ZrSiO4 (I41/amd), N on O's site next to N on O's site, charge +1, spin 1/2, about C1 symmetry, nucleus: Zr with 7 O at 2.10 to 2.29 Å and 1 N at 2.43 Å, 3.3 Å from the atom with the most spin; r²SCAN on HSE06 geometries (remark: a lower, rearranged state exists; the isotropic part is numerically unsure by about 3 MHz; the isotropic part lacks core polarization; in a test radical the isotropic part was over 25% off the all-electron value); ⁹¹Zr Fermi contact term A_iso -25.6 MHz
HfZrO4 (Pc), F on O's site next to Sc on Hf's site, polar orthorhombic phase, Hf and Zr in alternate (001) planes, charge -1, spin 1/2, on the O site with 2 Hf and 1 Zr at a mean 2.11 Å, about C1 symmetry, nucleus: Zr with 6 O at 2.08 to 2.27 Å and 1 F at 2.34 Å, with the most spin; PBEsol on HSE06 geometries (remark: hardly checked against measurements for such a metal; much of the isotropic part may be the PAW potential's error; the isotropic part is numerically unsure by about 3 MHz; the orbital term is left out, and may be large; the isotropic part lacks core polarization); ⁹¹Zr Fermi contact term A_iso 35.8 MHz
monoclinic zirconia (P21/c), substitutional N on the O site complexed with substitutional Al on the Zr site, charge +3, spin 1/2, on the O site with 3 Zr at a mean 2.09 Å, about C1 symmetry, nucleus: Zr with 7 O at 2.03 to 2.40 Å, 3.38 Å from the atom with the most spin; PBEsol on HSE06 geometries (remark: the isotropic part is numerically unsure by about 3 MHz; the isotropic part lacks core polarization); ⁹¹Zr Fermi contact term A_iso -5.42 MHz